Relaxed structures from a DFT study of an adlayer of cod on Al/Cu-terminated θ-CuAl2(101)

They can include metastable forms and reference structures, such as a clean host or a free molecule. Learned potentials proposed many of the starting structures, and made any amorphous part.

A slab (Al64C40Cu32H60), relaxed in rev-vdW-DF2 with the first 40 atoms held:
196
Lattice="14.366 0 0 -5.9777 13.0633 0 0 0 25" pbc="T T F"
Al 4.841 0.175 6
Al 9.481 1.808 6
Al -0.245 3.441 6
Al 4.395 5.074 6
Al 9.035 6.707 6
Al -0.691 8.339 6
Al 3.949 9.972 6
Al 8.589 11.605 6
Cu 0.677 1.055 6.348
Cu 5.317 2.688 6.348
Cu 9.958 4.321 6.348
Cu 0.232 5.954 6.348
Cu 4.872 7.587 6.348
Cu 9.512 9.22 6.348
Cu -0.214 10.852 6.348
Cu 4.426 12.485 6.348
Al 12.49 0.901 6.696
Al 2.764 2.534 6.696
Al 7.404 4.167 6.696
Al -2.322 5.8 6.696
Al 2.318 7.433 6.696
Al 6.958 9.066 6.696
Al -2.768 10.699 6.696
Al 1.872 12.332 6.696
Al 7.045 1.556 7.896
Al 11.685 3.189 7.896
Al 1.959 4.822 7.896
Al 6.599 6.455 7.896
Al -3.127 8.088 7.896
Al 1.513 9.721 7.896
Al 6.153 11.353 7.896
Al -3.573 12.986 7.896
Cu 4.492 1.402 8.244
Cu 9.132 3.035 8.244
Cu -0.594 4.668 8.244
Cu 4.046 6.301 8.244
Cu 8.686 7.934 8.244
Cu -1.04 9.567 8.244
Cu 3.6 11.2 8.244
Cu 8.24 12.833 8.244
Al 10.04 0.643 8.613
Al 0.308 2.278 8.575
Al 4.961 3.912 8.587
Al 9.557 5.551 8.584
Al -0.157 7.189 8.552
Al 4.474 8.791 8.582
Al 9.165 10.457 8.585
Al -0.604 12.084 8.586
Al 6.941 9.048 9.639
Al 2.763 2.498 9.725
Al -2.352 5.773 9.711
Al 12.488 0.908 9.806
Al 7.377 4.132 9.79
Al 2.292 7.365 9.759
Al -2.766 10.66 9.775
Al 1.836 12.276 9.779
Cu -1.473 3.377 10.141
Cu 3.186 5.003 10.119
Cu 2.705 9.872 10.107
Cu 7.383 11.57 10.136
Cu 3.615 0.085 10.217
Cu 8.238 1.735 10.193
Cu 7.771 6.631 10.164
Cu -1.927 8.241 10.161
Al 5.745 1.425 10.548
Al 10.359 3.111 10.492
Al 0.64 4.769 10.463
Al 5.253 6.409 10.505
Al 9.896 7.962 10.482
Al 0.167 9.652 10.474
Al 4.767 11.309 10.478
Al -4.868 12.893 10.536
Al -0.126 7.094 11.438
Al 9.991 0.603 11.526
Al 0.271 2.228 11.519
Al 9.447 5.432 11.539
Al 4.853 3.803 11.563
Al 4.383 8.752 11.608
Al 9.04 10.316 11.551
Al -0.614 11.961 11.568
Cu 6.463 10.139 11.843
Cu 2.323 3.65 11.968
Cu 1.906 8.455 12.038
Cu 7.533 0.221 12.144
Cu 6.922 5.263 12.128
Cu -2.731 6.841 12.114
Cu 12.123 2.057 12.178
Al 11.973 4.486 12.2
Al 7.014 7.839 12.212
Al -2.853 9.308 12.229
Cu -3.131 11.687 12.173
Al 6.468 12.64 12.238
Al 2.763 1.285 12.286
Al 7.365 2.867 12.323
Al 1.802 10.871 12.317
Al 2.274 6.079 12.373
C -2.488 7.982 14.018
H 9.245 0.481 14.128
C 8.149 0.622 14.089
C 12.518 1.432 14.134
H 9.757 3.038 14.091
C 6.791 5.929 14.132
C -2.317 6.503 14.08
H -0.356 8.396 14.101
C 2.806 0.613 14.218
C 7.8 2.086 14.186
H 0.077 2.477 14.227
H 4.676 5.41 14.221
H -1.265 6.221 14.218
C 6.796 7.427 14.179
C -2.922 12.198 14.188
H 7.977 12.862 14.226
C 6.88 13.006 14.163
H 5.778 7.827 14.349
H -1.34 9.837 14.341
H -1.867 11.982 14.417
H 1.763 0.824 14.521
H 11.508 1.578 14.546
H 7.745 5.551 14.521
H -3.439 8.272 14.498
C -1.284 8.758 14.58
H 4.815 1.278 14.684
H 6.855 2.205 14.744
H 10.072 5.889 14.748
H -4.887 11.382 14.654
C -0.853 2.372 14.82
H 3.592 2.549 14.789
C 8.901 2.969 14.79
H 5.763 4.157 14.831
C 5.603 5.249 14.804
H 7.882 9.189 14.824
H 1.663 11.694 14.79
H -1.286 3.389 14.86
H 8.517 3.992 14.917
H 11.321 4.657 14.945
H 6.316 11.056 14.898
C 3.783 1.483 15.021
C 11.131 5.743 15.022
H 8.798 7.683 14.965
H -3.55 10.285 14.978
C -3.852 11.342 15.043
C 7.793 8.122 15.105
H 5.067 12.281 15.102
C 1.512 12.748 15.1
H 0.419 12.902 15.106
C 6.158 12.115 15.18
H 10.007 1.537 15.984
C 9.442 2.466 16.149
C -1.166 8.624 16.122
H 0.16 1.006 16.152
C -0.434 1.929 16.246
C 5.342 5.772 16.246
H 4.973 6.809 16.179
H 10.169 3.204 16.527
C 11.346 6.196 16.493
H -0.436 9.378 16.46
C -3.884 11.764 16.54
H 3.157 12.705 16.501
C 2.063 12.853 16.549
C 3.701 1.313 16.56
H 10.901 7.199 16.618
C -0.747 7.27 16.632
C 7.404 8.052 16.603
H -2.137 8.912 16.561
H -4.424 12.72 16.62
H 0.238 2.702 16.659
H 4.529 5.17 16.688
H 6.381 8.457 16.701
H 7.693 12.161 16.698
C 6.597 12.279 16.658
C -1.561 6.225 16.846
H 0.32 7.145 16.842
H 2.656 1.502 16.865
H 4.307 2.117 17.015
C 6.57 5.706 17.098
H -4.473 11.016 17.098
C -2.518 11.917 17.131
H 1.662 11.993 17.113
C -1.808 13.053 17.101
C 12.77 1.69 17.157
C 8.366 2.225 17.157
H -1.123 5.29 17.216
H 10.789 5.516 17.158
C 7.485 6.68 17.22
H 8.063 8.738 17.163
H 6.175 11.436 17.232
C 12.161 0.506 17.313
C 7.729 1.054 17.305
H -0.795 13.029 17.512
H 6.761 4.751 17.598
H -2.054 11.025 17.562
H 12.357 2.564 17.674
H 8.058 3.072 17.776
H 8.377 6.473 17.822
H 11.275 0.464 17.957
H 6.93 0.999 18.05

A slab (Al64C40Cu32H60), relaxed in rev-vdW-DF2 with the first 40 atoms held:
196
Lattice="14.366 0 0 -5.9777 13.0633 0 0 0 25" pbc="T T F"
Al 4.841 0.175 6
Al 9.481 1.808 6
Al -0.245 3.441 6
Al 4.395 5.074 6
Al 9.035 6.707 6
Al -0.691 8.339 6
Al 3.949 9.972 6
Al 8.589 11.605 6
Cu 0.677 1.055 6.348
Cu 5.317 2.688 6.348
Cu 9.958 4.321 6.348
Cu 0.232 5.954 6.348
Cu 4.872 7.587 6.348
Cu 9.512 9.22 6.348
Cu -0.214 10.852 6.348
Cu 4.426 12.485 6.348
Al 12.49 0.901 6.696
Al 2.764 2.534 6.696
Al 7.404 4.167 6.696
Al -2.322 5.8 6.696
Al 2.318 7.433 6.696
Al 6.958 9.066 6.696
Al -2.768 10.699 6.696
Al 1.872 12.332 6.696
Al 7.045 1.556 7.896
Al 11.685 3.189 7.896
Al 1.959 4.822 7.896
Al 6.599 6.455 7.896
Al -3.127 8.088 7.896
Al 1.513 9.721 7.896
Al 6.153 11.353 7.896
Al -3.573 12.986 7.896
Cu 4.492 1.402 8.244
Cu 9.132 3.035 8.244
Cu -0.594 4.668 8.244
Cu 4.046 6.301 8.244
Cu 8.686 7.934 8.244
Cu -1.04 9.567 8.244
Cu 3.6 11.2 8.244
Cu 8.24 12.833 8.244
Al 10.038 0.656 8.607
Al 0.315 2.281 8.576
Al 4.971 3.909 8.603
Al 9.583 5.549 8.597
Al -0.156 7.188 8.567
Al 4.481 8.787 8.58
Al 9.141 10.446 8.573
Al -0.612 12.082 8.58
Al 6.938 9.04 9.632
Al 2.768 2.501 9.726
Al -2.34 5.787 9.737
Al 2.287 7.352 9.749
Al 12.483 0.899 9.799
Al 7.396 4.144 9.81
Al -2.804 10.64 9.767
Al 1.83 12.272 9.77
Cu -1.477 3.359 10.13
Cu 3.187 5.002 10.123
Cu 2.712 9.853 10.1
Cu 7.371 11.569 10.128
Cu 3.62 0.082 10.205
Cu 8.218 1.734 10.19
Cu 7.828 6.635 10.159
Cu -1.914 8.267 10.178
Al 0.215 9.613 10.437
Al 10.332 3.122 10.496
Al 0.629 4.779 10.478
Al 5.287 6.399 10.499
Al 4.743 11.311 10.488
Al -4.885 12.918 10.519
Al 5.72 1.471 10.561
Al 9.97 8.035 10.593
Al 9.956 0.604 11.547
Al 0.263 2.238 11.536
Al 9.062 10.335 11.538
Al -0.576 11.975 11.531
Al 4.851 3.833 11.606
Al 9.535 5.478 11.573
Al -0.172 7.066 11.553
Al 4.395 8.721 11.599
Cu 6.45 10.14 11.83
Cu 2.325 3.643 11.985
Cu 1.907 8.438 12.031
Cu 7.54 0.222 12.137
Cu 6.963 5.293 12.13
Cu -2.628 6.862 12.124
Cu -3.175 11.665 12.095
Cu 12.093 2.038 12.154
Al 11.987 4.465 12.212
Al 7.101 7.858 12.183
Al 6.451 12.63 12.229
Al 2.762 1.283 12.275
Al 7.383 2.882 12.338
Al 1.869 10.875 12.292
Al 2.306 6.075 12.366
Al -1.903 9.542 12.364
C -1.824 7.22 14.02
C 2.794 0.399 14.146
H 9.357 0.633 14.082
C 8.251 0.672 14.053
C 12.4 1.447 14.133
C 6.874 6.03 14.128
H -0.837 6.729 14.092
C -3.119 11.963 14.126
C 7.784 2.102 14.201
H -0.065 2.536 14.25
C 6.823 7.524 14.16
C -1.646 8.718 14.216
C 6.784 13.029 14.166
H 9.654 3.231 14.279
H 4.78 5.45 14.278
H 5.79 7.892 14.306
H 7.88 12.915 14.26
H 0.519 8.753 14.352
H -2.12 11.619 14.431
H 1.794 0.736 14.485
H 11.379 1.585 14.52
H 7.859 5.695 14.482
H -5.197 11.485 14.535
H 4.885 0.757 14.579
H 6.8 2.115 14.704
H 3.868 2.194 14.747
H 2.022 11.681 14.688
C -0.994 2.399 14.838
C 5.726 5.315 14.836
H 11.59 5.426 14.777
H 10.537 6.835 14.802
H -2.513 9.116 14.774
H 7.806 9.349 14.768
H -4.09 10.15 14.816
C 3.901 1.104 14.942
C 8.761 3.055 14.911
H -1.455 3.403 14.895
H 5.916 4.227 14.859
H 8.818 7.91 14.917
C -0.345 9.157 14.912
H -0.251 10.258 14.851
H 6.23 11.067 14.882
C -4.194 11.242 14.924
H 8.275 4.032 15.041
C -2.788 6.514 14.982
H 0.615 12.693 14.997
C 1.719 12.693 15.028
C 7.79 8.285 15.066
H 4.964 12.276 15.066
C 6.055 12.122 15.165
H 9.939 1.717 16.146
H 0.034 1.023 16.154
H 5.072 6.852 16.224
C -0.567 1.941 16.257
C 9.254 2.565 16.294
C 5.49 5.833 16.284
C -0.194 8.761 16.402
C -4.153 11.62 16.436
C 3.811 0.9 16.478
C -2.454 6.735 16.482
H -4.548 12.643 16.546
C 2.191 12.807 16.501
H 3.295 12.817 16.503
C 7.429 8.212 16.57
H 0.099 2.714 16.677
H 9.854 3.375 16.745
C -0.02 7.291 16.677
H -2.672 7.785 16.742
H 6.385 8.554 16.683
H 7.559 12.16 16.712
C 6.465 12.281 16.652
H 2.807 1.23 16.8
H 4.721 5.198 16.755
C -1.022 6.405 16.77
H 1.007 6.935 16.811
H 0.682 9.304 16.799
H 4.532 1.594 16.944
H -0.784 5.354 16.969
H -1.068 9.145 16.952
H -4.835 10.95 16.986
C -2.773 11.558 17.009
H 1.89 11.875 17.012
C -1.893 12.57 16.98
C 6.746 5.832 17.099
H 11.23 6.106 17.081
H 8.055 8.944 17.109
C 12.637 1.69 17.164
C 8.139 2.163 17.206
C 7.608 6.855 17.194
H 6.031 11.437 17.213
C 12.027 0.506 17.311
C 7.641 0.92 17.272
H -2.448 10.596 17.417
H -0.885 12.38 17.364
H 7.005 4.892 17.596
H 12.223 2.56 17.686
H 7.677 2.943 17.818
H 8.53 6.702 17.766
H 6.794 0.735 17.94
H 11.146 0.459 17.96

A slab (Al64C40Cu32H60), relaxed in rev-vdW-DF2 with the first 40 atoms held:
196
Lattice="14.366 0 0 -5.9777 13.0633 0 0 0 25" pbc="T T F"
Al 4.841 0.175 6
Al 9.481 1.808 6
Al -0.245 3.441 6
Al 4.395 5.074 6
Al 9.035 6.707 6
Al -0.691 8.339 6
Al 3.949 9.972 6
Al 8.589 11.605 6
Cu 0.677 1.055 6.348
Cu 5.317 2.688 6.348
Cu 9.958 4.321 6.348
Cu 0.232 5.954 6.348
Cu 4.872 7.587 6.348
Cu 9.512 9.22 6.348
Cu -0.214 10.852 6.348
Cu 4.426 12.485 6.348
Al 12.49 0.901 6.696
Al 2.764 2.534 6.696
Al 7.404 4.167 6.696
Al -2.322 5.8 6.696
Al 2.318 7.433 6.696
Al 6.958 9.066 6.696
Al -2.768 10.699 6.696
Al 1.872 12.332 6.696
Al 7.045 1.556 7.896
Al 11.685 3.189 7.896
Al 1.959 4.822 7.896
Al 6.599 6.455 7.896
Al -3.127 8.088 7.896
Al 1.513 9.721 7.896
Al 6.153 11.353 7.896
Al -3.573 12.986 7.896
Cu 4.492 1.402 8.244
Cu 9.132 3.035 8.244
Cu -0.594 4.668 8.244
Cu 4.046 6.301 8.244
Cu 8.686 7.934 8.244
Cu -1.04 9.567 8.244
Cu 3.6 11.2 8.244
Cu 8.24 12.833 8.244
Al 10.038 0.643 8.607
Al 0.308 2.278 8.572
Al 4.96 3.913 8.584
Al 9.554 5.551 8.585
Al -0.157 7.188 8.554
Al 4.473 8.79 8.583
Al 9.164 10.455 8.586
Al -0.61 12.082 8.585
Al 6.94 9.041 9.643
Al 2.761 2.497 9.721
Al -2.354 5.775 9.706
Al 12.487 0.905 9.802
Al 7.379 4.13 9.786
Al 2.291 7.366 9.762
Al -2.77 10.653 9.782
Al 1.834 12.27 9.772
Cu -1.474 3.372 10.134
Cu 3.185 5.005 10.12
Cu 2.705 9.87 10.108
Cu 7.383 11.561 10.136
Cu 3.607 0.08 10.217
Cu 8.235 1.729 10.191
Cu 7.771 6.631 10.172
Cu -1.927 8.24 10.165
Al 5.739 1.41 10.539
Al 10.357 3.112 10.489
Al 0.636 4.772 10.461
Al 5.255 6.407 10.505
Al 9.9 7.961 10.483
Al 0.169 9.647 10.473
Al 4.772 11.295 10.476
Al -4.874 12.883 10.534
Al -0.129 7.093 11.446
Al 9.995 0.597 11.505
Al 0.264 2.227 11.513
Al 4.848 3.793 11.546
Al 9.454 5.432 11.54
Al 4.382 8.747 11.613
Al 9.036 10.308 11.564
Al -0.629 11.95 11.57
Cu 6.467 10.129 11.85
Cu 2.318 3.648 11.963
Cu 1.904 8.455 12.043
Cu 7.518 0.213 12.133
Cu 6.925 5.246 12.122
Cu -2.721 6.838 12.119
Cu 12.12 2.055 12.176
Al 11.992 4.486 12.186
Al 7.012 7.832 12.235
Al -2.853 9.303 12.246
Cu -3.142 11.684 12.182
Al 6.465 12.635 12.23
Al 2.739 1.278 12.276
Al 7.343 2.849 12.311
Al 1.803 10.87 12.317
Al 2.269 6.078 12.372
H 9.741 2.927 14.05
C -2.51 7.957 14.034
H -0.418 8.59 14.036
H 9.162 0.39 14.149
C 8.073 0.564 14.098
C 12.493 1.423 14.134
H 4.625 5.35 14.146
C 6.743 5.863 14.132
C -2.314 6.481 14.088
C 2.755 0.632 14.215
C 7.759 2.035 14.171
H 0.038 2.49 14.246
H -1.259 6.204 14.234
C 6.744 7.36 14.189
C -2.952 12.221 14.197
H 7.959 12.859 14.223
C 6.862 12.998 14.156
H 5.719 7.755 14.332
H -1.894 12.018 14.424
H 1.703 0.827 14.497
H 11.479 1.56 14.536
H 7.684 5.479 14.545
H -3.474 8.218 14.501
C -1.333 8.745 14.636
H -1.532 9.831 14.614
H 4.74 1.363 14.696
H 6.819 2.186 14.731
H 11.164 4.602 14.73
H -4.912 11.406 14.68
C -0.892 2.365 14.835
H 3.476 2.594 14.77
C 8.89 2.891 14.758
H 5.688 4.084 14.77
C 5.533 5.177 14.755
H 10.083 5.99 14.843
H 1.498 11.66 14.802
H -1.34 3.375 14.888
H 8.542 3.928 14.881
H 7.793 9.12 14.9
H 6.3 11.041 14.871
C 3.698 1.538 15.019
C 11.131 5.676 14.989
H 8.722 7.623 15.041
H -3.579 10.3 14.986
C -3.873 11.36 15.056
H 5.048 12.261 15.086
C 1.393 12.721 15.106
H 0.307 12.923 15.11
C 7.708 8.046 15.156
C 6.14 12.096 15.164
H 9.947 1.417 15.944
H 0.126 0.987 16.15
C 9.424 2.37 16.112
H 4.859 6.714 16.135
H -0.545 7.321 16.074
C -1.04 8.307 16.1
C 5.224 5.675 16.196
C -0.471 1.906 16.256
H 10.188 3.075 16.479
C 11.528 5.808 16.483
H -0.314 9.017 16.53
H 3.035 12.61 16.506
C 3.607 1.384 16.558
H 4.397 5.067 16.601
H -1.775 5.521 16.576
C 7.277 7.943 16.642
C -3.883 11.776 16.555
C 6.576 12.245 16.644
C 1.949 12.811 16.555
H 0.197 2.677 16.679
H 6.251 8.345 16.721
H 7.673 12.131 16.684
H -4.455 12.712 16.654
H 2.553 1.532 16.853
C -2.28 8.242 16.941
H 4.178 2.213 17.012
C 4.127 0.081 17.098
C 8.353 2.177 17.134
H 10.952 5.061 17.053
C 6.427 5.59 17.081
C -3.071 7.168 17.081
H -4.434 11.006 17.123
C -2.513 11.98 17.122
H 1.509 11.975 17.126
C 12.736 1.652 17.166
C 7.341 6.56 17.238
H 7.921 8.619 17.231
H 6.159 11.394 17.208
C 12.134 0.463 17.312
C 7.677 1.032 17.303
H -2.595 9.166 17.432
H 5.143 0.095 17.496
H -1.997 11.109 17.536
H 6.603 4.626 17.569
H 12.32 2.519 17.692
H 10.385 7.281 17.68
H 8.085 3.041 17.751
H 8.217 6.34 17.859
H 11.25 0.409 17.957
H 6.892 1.013 18.065

A slab (Al64C48Cu32H72), relaxed in rev-vdW-DF2 with the first 40 atoms held:
216
Lattice="14.366 0 0 -5.9777 13.0633 0 0 0 25" pbc="T T F"
Al 4.841 0.175 6
Al 9.481 1.808 6
Al -0.245 3.441 6
Al 4.395 5.074 6
Al 9.035 6.707 6
Al -0.691 8.339 6
Al 3.949 9.972 6
Al 8.589 11.605 6
Cu 0.677 1.055 6.348
Cu 5.317 2.688 6.348
Cu 9.958 4.321 6.348
Cu 0.232 5.954 6.348
Cu 4.872 7.587 6.348
Cu 9.512 9.22 6.348
Cu -0.214 10.852 6.348
Cu 4.426 12.485 6.348
Al 12.49 0.901 6.696
Al 2.764 2.534 6.696
Al 7.404 4.167 6.696
Al -2.322 5.8 6.696
Al 2.318 7.433 6.696
Al 6.958 9.066 6.696
Al -2.768 10.699 6.696
Al 1.872 12.332 6.696
Al 7.045 1.556 7.896
Al 11.685 3.189 7.896
Al 1.959 4.822 7.896
Al 6.599 6.455 7.896
Al -3.127 8.088 7.896
Al 1.513 9.721 7.896
Al 6.153 11.353 7.896
Al -3.573 12.986 7.896
Cu 4.492 1.402 8.244
Cu 9.132 3.035 8.244
Cu -0.594 4.668 8.244
Cu 4.046 6.301 8.244
Cu 8.686 7.934 8.244
Cu -1.04 9.567 8.244
Cu 3.6 11.2 8.244
Cu 8.24 12.833 8.244
Al 10.051 0.653 8.58
Al 0.276 2.276 8.558
Al 4.957 3.919 8.586
Al 9.551 5.553 8.584
Al -0.121 7.184 8.579
Al 4.472 8.807 8.555
Al 9.152 10.452 8.584
Al -0.623 12.086 8.582
Al 2.742 2.485 9.658
Al -2.356 5.784 9.718
Al 6.938 9.019 9.653
Al 1.835 12.317 9.716
Al 12.494 0.901 9.807
Al 7.387 4.122 9.774
Al 2.324 7.431 9.803
Al -2.784 10.651 9.773
Cu -1.489 3.379 10.136
Cu 3.184 5.013 10.133
Cu 2.706 9.911 10.132
Cu 7.378 11.55 10.132
Cu 3.575 0.081 10.197
Cu 8.244 1.721 10.169
Cu 7.772 6.61 10.193
Cu -1.924 8.251 10.171
Al 5.698 1.42 10.481
Al 10.357 3.133 10.47
Al 0.607 4.758 10.468
Al 5.284 6.329 10.528
Al 9.897 7.945 10.485
Al 0.187 9.665 10.47
Al 4.799 11.294 10.466
Al -4.888 12.869 10.528
Al 10.06 0.606 11.417
Al -0.105 7.137 11.415
Al 0.247 2.204 11.494
Al 9.477 5.436 11.547
Al 4.443 8.735 11.482
Al -0.69 11.97 11.542
Al 4.825 3.765 11.575
Al 9.026 10.296 11.557
Cu 2.299 3.575 11.868
Cu 6.494 10.111 11.859
Cu 7.443 0.315 12.148
Cu 12.129 2.053 12.178
Al 7.256 2.783 12.226
Al 11.965 4.482 12.198
Cu 6.998 5.164 12.185
Al 2.296 6.091 12.242
Cu -2.729 6.844 12.152
Cu 1.963 8.586 12.17
Al -2.907 9.309 12.235
Al 1.799 11.016 12.195
Cu -3.17 11.689 12.172
Al 6.484 12.622 12.245
Al 2.752 1.254 12.274
Al 6.941 7.787 12.254
H 9.689 2.31 13.831
H -0.471 8.892 13.804
C 7.667 1.514 14.025
C -2.47 8.035 14.038
C 7.943 0.057 14.111
C 12.505 1.445 14.136
H -1.112 6.352 14.147
C -2.188 6.577 14.102
C 2.383 7.986 14.122
C 2.714 0.649 14.221
C 7.21 5.745 14.193
H 3.824 6.358 14.206
C 2.726 6.498 14.158
C 6.945 7.224 14.209
H 4.304 9.041 14.211
C -3.015 12.231 14.19
H 3.041 12.895 14.179
C 6.861 13.017 14.176
H 0.072 2.468 14.264
H 7.956 12.871 14.261
H 8.27 5.546 14.416
H -1.964 12.018 14.442
H 1.657 0.858 14.476
H 11.497 1.593 14.548
H 6.715 1.747 14.528
C 8.825 2.398 14.516
H 8.538 3.462 14.502
H 5.893 7.424 14.486
H 1.38 8.13 14.545
C -1.312 8.924 14.524
H -3.414 8.256 14.56
H -1.63 9.978 14.573
H -4.982 11.393 14.6
H 5.259 4.928 14.707
H 8.929 7.931 14.716
H 7.693 9.188 14.721
H 4.695 1.305 14.806
C -0.876 2.386 14.832
H 3.486 2.589 14.793
H -1.298 3.407 14.838
H 11.36 4.685 14.824
C 3.37 8.94 14.799
H 2.931 9.955 14.818
H 1.169 11.226 14.841
H 2.212 4.549 14.924
H 6.297 11.072 14.921
H 6.596 3.833 15.02
C 7.883 8.136 15.009
H -3.649 10.312 14.976
C -3.96 11.368 15.021
C 3.644 1.528 15.066
C 6.301 4.893 15.075
H 0.93 5.739 15.108
C 11.396 5.753 15.113
C 1.163 12.3 15.107
H 5.03 12.284 15.075
H 0.105 12.61 15.1
C 2.026 5.607 15.191
H 10.347 6.09 15.158
C 6.121 12.132 15.186
H -0.225 7.536 15.776
H 9.847 1.058 15.87
C 9.289 2.003 15.94
C -0.774 8.481 15.906
H 0.09 1.046 16.22
H 4.381 7.607 16.161
C 3.777 8.524 16.236
H -0.029 9.223 16.237
C -0.509 1.967 16.28
H 10.012 2.76 16.288
H -1.254 5.569 16.421
C -2.324 5.833 16.524
C 7.756 8.031 16.549
C -4.051 11.799 16.512
H 2.823 12.188 16.493
C 1.745 12.432 16.542
C 3.463 1.402 16.6
C 6.291 5.33 16.57
H 4.435 9.311 16.647
H -4.618 12.74 16.564
H 0.144 2.748 16.708
H 3.549 5.699 16.716
C 2.452 5.8 16.669
H 5.705 6.257 16.656
H 7.606 12.194 16.75
C 6.513 12.313 16.675
H 2.398 1.577 16.832
H 6.694 8.172 16.816
C 8.179 1.848 16.933
C -1.819 8.297 16.962
H 8.304 8.879 16.994
H 4.023 2.227 17.075
H 5.754 4.558 17.149
H 11.59 5.043 17.148
C 7.651 5.569 17.147
C 8.284 6.749 17.127
C 2.611 8.282 17.14
H -4.639 11.038 17.055
C 3.923 0.098 17.19
C 7.515 0.712 17.191
C 12.67 1.731 17.159
C -2.474 7.157 17.228
H 6.075 11.475 17.245
H 1.279 11.654 17.169
C -2.724 12.001 17.169
C 12.061 0.545 17.31
H 2.042 4.957 17.253
C 2.017 7.092 17.307
H 7.878 2.74 17.489
H 9.29 6.794 17.548
H 8.178 4.715 17.583
H -2.066 9.169 17.573
H 2.186 9.157 17.648
H -2.253 11.132 17.636
H 4.9 0.107 17.677
H 12.244 2.606 17.664
H 11.164 0.504 17.938
H 1.129 7.043 17.947
H 6.732 0.761 17.951
H -3.194 7.182 18.05
